Formula & Case & Method & Remark & Reaction energy for filling the oxygen vacancy with ½N2 (charge state 0 → -1, Fermi level at the CBM, negative if favorable) [eV] & Reaction energy for filling the oxygen vacancy with ½N2 (charge state +2 → -1, Fermi level at the CBM, negative if favorable) [eV] \\
\hline
N_O in amorphous In-Ga oxide (In:Ga = 1:1) & O site, d(O–Ga) = 1.89, 1.92, 2.20 Å and d(O–In) = 2.16 Å in the defect-free cell & HISS & a learned potential made the glass; not checked against measurements, and a related check on crystals missed; one site in one model & 0.02 & -0.39 \\
nitrogen-on-oxygen substitutional defect in amorphous indium-gallium-zinc oxide (In:Ga:Zn molar ratio of 3:1:1) & O site originally coordinated by Ga (2.00 Å) and three In (2.19, 2.32 and 2.34 Å) & HSE06 (relaxed in HSE06) & a learned potential made the glass; not checked against measurements, and a related check on crystals missed; one site in one model & -0.11 & 0.54 \\